Simulation summary

Cu(i) in calcium zirconium oxide (Ca6ZrO8) in Fm-3m, cubic was studied in the study of a defect (r2SCAN, against HSE06's band edges), where its defect's formation energy in mid-gap, under the growth that favours it equals 1.30 eV and its mid-gap cost of interstitial Cu from its element equals 1.30 eV.